TiN in #225, uniaxial strain ε_zz, z ⊥ (110), ε_xx = ε_yy = ε_xy = 0
functional: r2SCAN meta-GGA
remark: not checked against measurements; run without spin, though a magnetic state lies lower at the highest stress; approximate; only a few wavevectors were tested
true stress at the first instability (by a soft phonon): 35.8 GPa
engineering tensile strain at the first instability: 8.6 %

WSi2 in #139, C11b phase, under uniaxial compressive stress along [001]
functional: r2SCAN meta-GGA
remark: not checked against measurements; approximate; only a few wavevectors were tested
true stress at the first instability (by a soft phonon): 146.6 GPa
engineering compressive strain at the first instability: 16.0 %

Rh in #225, tensile axis [100], superimposed isotropic tension held at 2 GPa, remaining stresses relaxed, with the hydrostatically expanded crystal as the stress and strain reference
functional: r2SCAN meta-GGA
remark: not checked against measurements; run without spin, though a magnetic state lies lower at the highest stress; approximate; only a few wavevectors were tested
true stress at the first instability (by a soft phonon): 26.8 GPa
engineering tensile strain at the first instability: 10.6 %

Al in #225, pulled along [111] under a steady isostatic pressure of 4 GPa, otherwise free to deform, stress and strain zeroed after pressurization
functional: r2SCAN meta-GGA
remark: not checked against measurements; approximate; only a few wavevectors were tested
true stress at the first instability (by a soft phonon): 14.8 GPa
engineering tensile strain at the first instability: 17.1 %

Ir in Fm-3m, in shear on (110) along [1-10], other stresses relaxed
functional: r2SCAN meta-GGA
remark: not checked against measurements; approximate; only a few wavevectors were tested
true stress at the first instability (by a soft phonon): 23.6 GPa
engineering shear strain at the first instability: 13.4 %

Ta in #229, under equibiaxial tensile strain in the (111) plane, relaxed along the normal
functional: r2SCAN meta-GGA
remark: not checked against measurements; approximate; only a few wavevectors were tested
true stress at the first instability (by a soft phonon): 13.5 GPa
engineering biaxial strain at the first instability: 6.5 %